{"compound": "alpha-AgGaO2", "space_group": "R-3m", "system": "temperature: 300, doping: 20", "method": "DFT (r2SCAN)", "complexity factor Nv*K* at an electron doping level of 10²⁰ cm⁻³ and T = 300 K": 1.0, "n-type power factor anisotropy at 300 K (best-axis peak over worst-axis value at the same doping)": 2.0, "Fermi surface complexity factor at 300 K for a hole concentration of 10²⁰ cm⁻³": 11.1, "p-type power factor anisotropy at 300 K (best-axis peak over worst-axis value at the same doping)": 1.2}
{"compound": "Nb2BeBP", "space_group": "P-6m2", "system": "temperature: 300, doping: 20", "method": "DFT (r2SCAN)", "complexity factor Nv*K* at an electron doping level of 10²⁰ cm⁻³ and T = 300 K": 6.9, "Fermi surface complexity factor at 300 K for a hole concentration of 10²⁰ cm⁻³": 4.8, "two-signed S(300 K) [uV/K]": 10}
{"compound": "KCdAs", "space_group": "P4/nmm", "system": "temperature: 300, doping: 20", "method": "DFT (r2SCAN)", "complexity factor Nv*K* at an electron doping level of 10²⁰ cm⁻³ and T = 300 K": 2.0, "n-type power factor anisotropy at 300 K (best-axis peak over worst-axis value at the same doping)": 1.3, "Fermi surface complexity factor at 300 K for a hole concentration of 10²⁰ cm⁻³": 2.6, "p-type power factor anisotropy at 300 K (best-axis peak over worst-axis value at the same doping)": 534.3}